## Al2RuFeO6 (C2/m, monoclinic)
GGA-PBE results
average distance from the Al site to its first coordination shell: 1.775 Å

## ScRuAl2O6 (R3, rhombohedral)
GGA-PBE results
remark: doubtful: the result may have an error that comes from the set-up or the analysis
average distance from the Al site to its first coordination shell: 1.918 Å